the reaction CFCO* → CF* + CO* on Ru(0001) by harmonic transition-state theory on rev-vdW-DF2 (remark: this method missed its lab check on barriers) => log10 of the forward rate constant in s⁻¹ at 200 °C 10.7, log10 of the forward rate constant in s⁻¹ at 300 °C 11.2, log10 of the forward rate constant in s⁻¹ at 400 °C 11.5, log10(k_rev/s⁻¹) at 300 °C, per site at unit coverages -1.0
surface reaction CH2C(O)CHC(CH)O* + O* ⟶ CH2C(O)CHC(C)O* + OH* on the Mo(321) slab by harmonic transition-state theory on RPBE//rev-vdW-DF2 => log10 of the forward rate constant in s⁻¹ at 200 °C, per site at unit coverages 1.6, log10 of the forward rate constant in s⁻¹ at 300 °C, per site at unit coverages 3.6, log10 of the forward rate constant in s⁻¹ at 400 °C, per site at unit coverages 5.0, log10(k_rev/s⁻¹) at 300 °C, per site at unit coverages 3.5